{"formula": "BAsTe3", "sg": "Pc", "xc": "r2SCAN+rVV10", "mass density [g/cm³]": 4.75, "E_coh per atom [eV/atom]": 3.11}
{"formula": "Th2Co14Ni3", "sg": "R-3m", "xc": "DFT (r2SCAN)", "mass density [g/cm³]": 9.99, "ΔE vs. competing phases [meV per atom]": 58, "E_coh per atom [eV/atom]": 4.90, "total DOS at the Fermi energy [per eV per atom]": 0.86}
{"formula": "Cu5Fe3O6Cl2", "sg": "I-43m", "xc": "DFT (r2SCAN)", "mass density [g/cm³]": 5.26, "ΔE vs. competing phases [meV per atom]": 107, "E_coh per atom [eV/atom]": 4.30}
{"formula": "KCuGaF6", "sg": "P4/nmm", "xc": "r2SCAN+rVV10", "mass density [g/cm³]": 3.94, "E_coh per atom [eV/atom]": 4.11}